First-principles data

With GFN1-xTB (tight binding), we obtain for β-Si3N4 (space group P63/m) (initial structure: P63) an energy relative to the P63/m structure of 0.00 meV/atom.